First-principles data

compound & space group & system & lab value & functional & result \\
\hline
Nb2W & Fmmm & (001) surface, 20.6 Å film & - & optB86b-vdW & density of states within about 0.2 eV of the Fermi level 0.887 states/eV per atom \\
fcc Pd & - & (0 0 1) slab, slab thickness = 11.6 Å & Pd (fcc, Fm-3m): mean surface energy = 2.1 J/m² & PBEsol & surface energy 1.89 J/m2 \\
Al1 Ga5 P6 & P1 & - & - & rSCAN & computed widest gap near the Fermi level 1.963 eV; computed gap between filled and empty levels 1.963 eV \\
Nb1 Ti5 & Cm & (0 1 0) slab, slab thickness = 5.7 Å & - & r2SCAN & work function 3.40 eV \\
Br3 Cs1 Tl1 & Pm$\bar{3}$m & - & - & LDA & formation energy -1.43 eV/atom \\
C & I41/amd & neutral C vacancy, under -1% of biaxial strain in the (001) plane, 32-atom cell & - & PBE & net spin moment of the cell 2 μB; largest spin moment on one atom 0.458 μB \\
CuBiOTe & P4/nmm & - & a = 4.038, c = 9.518 Å (tetragonal layered, XRD refinement) & PBEsol & lattice constant a 4.001 Å; lattice constant c 9.516 Å \\
F6 Li1 Na5 & P$\bar{3}$m1 & point defect Vac$_{Na}^{0}$ (site 3 of 3), relative to the pure elements, supercell of 36 atoms & - & SevenNet-l3i5 (machine-learned potential) & formation energy 5.22 eV \\